Computed values

Task: estimate the HSE06 on r2SCAN geometries result for Zn2SnO4 (P4122):Al_Zn 12.5%, 3.1×10²¹ cm⁻³ (neutral impurity under periodic boundary conditions, site surrounded by 6 O, cell held at the undoped r2SCAN lattice, without spin-orbit coupling) (remark: not checked against measurements).
Answer: band velocity relative to the undoped band's (corrected for the array's band folding, at the Fermi surface) 0.99, spectral weight kept by the unfolded band (at the Fermi surface) 96 %, share of the band on Al (at the Fermi surface) 0.9 % and share of the band on the replaced atom before doping (at the Fermi surface) 1.8 %